Computed values

Calculations on NiVO4 [C2/c] with r2SCAN+U (remark: the magnetic order is undecided) yield a maximum atomic magnetic moment μ_max of 1.07 μB, a net magnetization of 0.17 T and an energy by which FM order is favored over the best competing order of 0.6 meV per magnetic atom. Calculations on B2 AlCo [Pm-3m] with DFT (r2SCAN) yield a maximum atomic magnetic moment μ_max of 0.59 μB, a net magnetization of 0.00 T, a Fermi-level spin polarization magnitude of 0.00 % and an energy by which FM order is favored over the best competing order of -21.2 meV per magnetic atom.